DFT results

layered hexagonal AlN doped with 8.33 cat% Gd, held flat, ε_xx = ε_yy = 0% referred to the wurtzite phase's (0001) plane, one SQS realization, Al44Gd4N48 by HSE06 on r2SCAN+rVV10 geometries (remark: not checked against measurements; 4f levels left out) => highest filled level relative to the wurtzite film's (aligned at the anions) 1.16 eV, lowest empty level relative to the wurtzite film's (aligned at the anions) -0.07 eV